DFT results

According to r2SCAN+U+rVV10, CrBaCl₄ (C2/m, no. 12) has a hole mass (along b) of 14 m_e and a hole mass (along a) of 18 m_e.

At the DFT-r2SCAN level, Zn₄Ag₃MgLa₂ (P-4m2, no. 115) shows a field gradient Vzz (La) of 5.27 ×10²¹ V/m², a field gradient's asymmetry (La) of 0.47, a quadrupole coupling size (La) of 26.2 MHz, a highest NQR line (La) of 5.49 MHz, a field gradient Vzz (Mg) of -1.11 ×10²¹ V/m² and a field gradient's asymmetry (Mg) of 0.00.